Calculated properties

ordered PtCoSi0.5Ge1.5 in Pm
functional: PBEsol
remark: doubtful
DOS within ~0.2 eV of EF: 0.226 states/eV per atom